Calculated properties

formula	space group	system	method	remark	result
Sc6Sb5Se	C2/m	-	PET-OMAD-S (machine-learned potential)	-	ΔH<sub>f</sub> -1.12 eV per atom
monoclinic H<sub>2</sub>MnP<sub>2</sub>O<sub>7</sub>	C2/c	Au incorporated on the Mn sublattice (Au<sub>Mn</sub>), 1/4 substitution	HSE06	-	calculated maximum bandgap in the neighbourhood of the Fermi energy 3.920 eV; calculated energy gap between occupied and unoccupied states 0.351 eV; net spin magnetisation per cell 14 μ_B; maximum spin magnetic moment on a single atom 4.428 μ_B
tetragonal Y<sub>4</sub>Au<sub>3</sub>Zn	P4/mmm	Sn incorporated on the Zn sublattice (Sn<sub>Zn</sub>), 1/4 substitution	r2SCAN	-	a-axis length 3.585 Å; c 14.44 Å; ⟨d<sub>NN</sub>⟩ (dopant site, 14-fold coordination) 3.360 Å; lattice volume change on a per-atom basis 1.304 %
orthorhombic Y<sub>7</sub>Ni<sub>2</sub>Te<sub>2</sub>	Imm2	-	r2SCAN	-	mean atomic volume 26.6 Å³ per atom
orthorhombic Rh<sub>4</sub>CuAg<sub>4</sub>	Imm2	-	r2SCAN+rVV10	doubtful: it includes the strain energy of another functional's geometry	ΔH<sub>f</sub> 0.26 eV per atom
tetragonal YLuTa<sub>2</sub>O<sub>8</sub>	I-4	-	HSE06	-	mean atomic volume 12.1 Å³ per atom
wurtz-stannite Cu<sub>2</sub>CdSiS<sub>4</sub>	-	Sb incorporated on the Cd sublattice (Sb<sub>Cd</sub>), 1/4 substitution	optB86b-vdW	-	net spin magnetisation per cell 0.998 μ_B; maximum spin magnetic moment on a single atom 0.232 μ_B
tetragonal CaRuCoSi<sub>2</sub>	I-4m2	-	PBEsol	-	single-crystal elastic constant C33 177.9 GPa; single-crystal elastic constant C44 73.33 GPa; VRH Poisson's ratio 0.255; speed of sound (longitudinal, polycrystalline) 6.417 km/s; polycrystalline transverse sound velocity 3.677 km/s; Debye temperature from elastic constants 486.4 K
rhombohedral TiTa<sub>2</sub>NbC<sub>4</sub>	R3m	neutral Nb on the Ta site (Nb<sub>Ta</sub>) (site 1 of 2), 32-atom host supercell	LAK	-	electronic density of states near the Fermi level (within about 0.4 eV) 0.302 states/eV per atom
W2Mo2S3Te5	P3m1	Cl substituting for S (site 3 of 3), 1 in 12	r2SCAN+rVV10	-	a-axis length 3.403 Å; c 27.02 Å; ⟨d<sub>NN</sub>⟩ (dopant site, 3-fold coordination) 2.535 Å; lattice volume change on a per-atom basis 0.107 %
tetragonal Zr<sub>2</sub>AsN	P4/mmm	(110) facet, film thickness 7.6 Å	rev-vdW-DF2	-	work function φ 3.78 eV
ZrPbO4	I41md	(110) surface, 4.9 Å film	TASK	-	electron affinity 5.63 eV
tetragonal Ca<sub>2</sub>Pt<sub>4</sub>ZnSn<sub>3</sub>	P-4m2	neutral missing Sn atom (v<sub>Sn</sub>) (5-fold site), pure-element reservoirs, 30-atom supercell	HSE06	doubtful: it includes the strain energy of another functional's geometry	defect formation enthalpy ΔH<sub>f</sub> 1.90 eV
thortveitite (Sc2Si2O7)	C2/m	Bi substituting for Si, 1 in 8	HSE06	-	calculated maximum bandgap in the neighbourhood of the Fermi energy 2.782 eV; calculated energy gap between occupied and unoccupied states 1.815 eV; net spin magnetisation per cell 1 μ_B; maximum spin magnetic moment on a single atom 0.379 μ_B
TaWRu2Co4	P4mm	-	r2SCAN	-	mean atomic volume 12.5 Å³ per atom
monoclinic Hf<sub>2</sub>Zr<sub>2</sub>VS<sub>10</sub>	C2/m	Ti incorporated on the Zr sublattice (Ti<sub>Zr</sub>), 1/4 substitution	HSE06+D3(BJ)	doubtful: it includes the strain energy of another functional's geometry	substitutional energy 1.02 eV
Cs2Rb2HgBi2	R-3m	(11-20) surface, 9.5 Å film	PBEsol	-	electron affinity 2.50 eV
monoclinic Ba<sub>2</sub>CN<sub>2</sub>Br<sub>2</sub>	C2/m	(010) facet, film thickness 11.5 Å	PBEsol	-	ionization energy 4.64 eV
trigonal In<sub>3</sub>GaP<sub>2</sub>Sb<sub>2</sub>	P3m1	Sn incorporated on the In sublattice (Sn<sub>In</sub>) (next to 3 P and 1 Sb), 16.7% Sn doping	LDA	-	calculated energy gap between occupied and unoccupied states 0.000 eV
Nb5Pt4Cu	P4/mmm	neutral Pt-on-Cu antisite, 40-atom cell	PBEsol	-	electronic density of states near the Fermi level (within about 0.4 eV) 0.707 states/eV per atom
monoclinic Rb<sub>2</sub>CdSbH	P2<sub>1</sub>/m	(010) facet, film thickness 4.7 Å	HISS+SOC	-	ionization energy 2.91 eV
trigonal CrFe<sub>3</sub>Sb<sub>4</sub>	P-3m1	(10-10) facet, film thickness 6.8 Å	HSE06	-	magnetic moment 1.51 μB per atom
orthorhombic Zn<sub>2</sub>ZrGe<sub>2</sub>	Cmcm	(100) facet, film thickness 7.6 Å	PET-OMAD-S (machine-learned potential)	-	surface energy per unit area 1.38 J m-2
hexagonal MoRu<sub>7</sub>	P-6m2	(11-20) facet, film thickness 5.4 Å	r2SCAN	-	electronic density of states near the Fermi level (within about 0.2 eV) 1.328 states/eV per atom
tetragonal Cd<sub>2</sub>Zn<sub>2</sub>SeTe<sub>3</sub>	P-4m2	-	mBJ	-	calculated maximum bandgap in the neighbourhood of the Fermi energy 1.889 eV; calculated energy gap between occupied and unoccupied states 1.889 eV
cubic TaCo<sub>2</sub>Al	Fm-3m	Ga incorporated on the Co sublattice (Ga<sub>Co</sub>), 1/16 substitution	PBEsol	-	substitutional energy 1.42 eV
LaSc2Ga4	Immm	(010) surface, 8.3 Å film	r2SCAN	-	surface energy per unit area 1.45 J m-2
Li3Ba2NbN4	C2/c	(001) surface, 14.3 Å film	HISS+SOC	-	calculated energy band gap 2.67 eV
rhombohedral SrSc<sub>2</sub>FeO<sub>6</sub>	R-3	Ru incorporated on the Fe sublattice (Ru<sub>Fe</sub>), 1/4 substitution	r2SCAN	-	spin polarization ratio near the Fermi energy 94.74 %
trigonal Ti<sub>2</sub>W	P-3m1	Ta incorporated on the Ti sublattice (Ta<sub>Ti</sub>), 1/36 substitution	PBEsol	-	electronic density of states near the Fermi level (within about 0.4 eV) 1.355 states/eV per atom
Ba2LaTaO6	R-3	Se substituting for O, 1 in 18	DD-PBE0	-	calculated maximum bandgap in the neighbourhood of the Fermi energy 4.306 eV; calculated energy gap between occupied and unoccupied states 4.306 eV
SrCu2O3	Cmmm	Ca substituting for Cu, 1 in 12	HISS	-	electronic density of states near the Fermi level (within about 0.4 eV) 0.220 states/eV per atom